DFT results

crystal & symmetry & case & functional & DOS near EF (about ±0.4 eV) [states/eV per atom] & spin polarization near the Fermi level [%] & total magnetization of the cell [μB] & highest spin moment of any atom [μB] \\
\hline
Sn₄Fe₃ & C2/m, #12 & neutral tin vacancy (V_Sn) (site 1 of 2), calculated in a cell of 28 atoms & HSE06 & 0.318 & -0.19 & 0.458 & 3.009 \\